Computed values

## diamond cubic Si (Fd-3m), N on Si's site next to Te on Si's site, charge +1, atom: Si with 1 N at 1.83 Å and 3 Si at 2.35 to 2.44 Å, 1.8 Å from the defect
PBEsol ΔSCF on r2SCAN geometries results
remark: such values missed their lab check; one k-point can split like atoms by about 0.3 eV; the frozen core may make Si's shifts 10 to 20% too large
Si 2p binding energy shift with respect to the pristine bulk: 1.08 eV

## alpha-quartz SiO2 (P3221), interstitial O, charge 0, atom: Si with 4 O at 1.61 to 1.62 Å, 4.3 Å from the defect
HSE06 ΔSCF on r2SCAN geometries results
remark: such values missed their lab check; the frozen core may make Si's shifts 10 to 20% too large
Si 2p binding energy shift with respect to the pristine bulk: 0.10 eV

## (001)Si/SiO2 structure (model no. 2), Si atom (bonded to 3 O at 1.61 to 1.63 Å and 1 Si at 2.33 Å; 3.1 Å from the defect's centre; 0.6 Å into the amorphous SiO2 from the interface) at a Si dangling bond (backed by three O) (charge 0; spin moment 1 μB; 2.6 Å into the amorphous SiO2 from the interface) in a stack
PBEsol ΔSCF on HSE06 geometries results
remark: atoms' shifts narrowly missed their lab check; one small model of the interface; the mean of any spin-split line; the frozen core made Si's shifts 12% too large in test molecules
Si 2p binding energy shift with respect to the same atom without the defect: 0.00 eV

## bixbyite In2O3, Si_In–O_i center, charge +1, on the In site with 6 O at 2.13 to 2.23 Å, atom: Si with 5 O at 1.70 to 1.93 Å, part of the defect
HSE06 ΔSCF on r2SCAN geometries results
remark: such values missed their lab check; the frozen core may make Si's shifts 10 to 20% too large
Si 2p XPS chemical shift vs. Si on the In site (q = +1): -0.12 eV